compound & space group & system & theory & remark & result \\
\hline
α-calcium difluoride & - & interstitial H adjacent to a La-for-Ca substitution (H_i–La_Ca) & HSE06 & the host may rearrange around La_Ca–H_i(-2); the host may rearrange around La_Ca(-2); some electrons of La_Ca(-2) may be the host's own; a lower state of La_Ca(-2) may be missing & Eb (EF at the CBM, energy cost of separating the pair) 0.00 eV \\
LaTi0.25Sc0.75O3 & Pnma & random alloy & HSE06 & - & calculated electronic band gap 2.37 eV \\
alpha-Ga4GeO8 & - & - & r²SCAN & - & ΔEf -2.02 eV per atom \\
BaYGa intermetallic & Cmcm, No. 63 & - & r2SCAN+rVV10 & - & volume 36.2 Å^3/atom \\
Tl3BS3 & P2_1/m, No. 11 & Tl vacancy (V_Tl), Wyckoff site 2e at 0.17, 0.25, 0.02, growth conditions giving the lowest defect formation energy & r2SCAN with HSE06 band edges & further charges may be stable & formation energy (charge 0, Fermi level at VBM) 0.88 eV; formation energy (charge -1, Fermi level at VBM) 1.04 eV \\
barium strontium oxide (BaSr2O3) & P-3m1, No. 164 & F-for-O substitution (F_O), Wyckoff position 2d (1/3, 2/3, 0.82), most favorable growth conditions for the defect & r2SCAN with HSE06 band edges & further charges may be stable & formation energy (charge +1, Fermi level at VBM) -3.30 eV; formation energy (charge 0, Fermi level at VBM) 0.85 eV \\
CdI2-type hafnium(IV) selenide & - & vacancy-mediated Se self-diffusion, ion charge: -2, path: the easiest that leads in all three directions & r2SCAN+rVV10 on a learned potential's paths & - & energy barrier for 3D migration 2.41 eV \\
In2Ni3S2 shandite & - & (10-11) slab, terminated by a half layer of NiIn, with S beneath & r²SCAN & - & mean of the two principal surface stresses (tension positive) 0.2 N/m \\
m-zirconium(IV) oxide & - & interstitial H adjacent to an Y-for-Zr substitution (H_i–Y_Zr) & r²SCAN & - & charge-state transition level (0/2−) referenced to the VBM 3.44 eV \\
pyrite-type MgSe2 & - & F-for-Se substitution (F_Se) & r2SCAN with HSE06 band edges & further charges may be stable & charge-state transition level (0/1−) referenced to the VBM 0.95 eV; charge-state transition level (0/1−) under the CBM 1.69 eV \\
erbium trihydroxide (Er(OH)3) & P6_3/m, No. 176 & (11-20) slab, terminated by 2 H, with O and O beneath, from the bulk band edges & HSE06 & 4f levels left out & electron affinity (EA) 1.04 eV \\
DyPS4 & I41/acd & Ni on Dy's site, site 8a at 0 0.25 0.38, in the growth that favours it most & r2SCAN with HSE06 band edges & - & formation energy for EF in the middle of the band gap 1.18 eV \\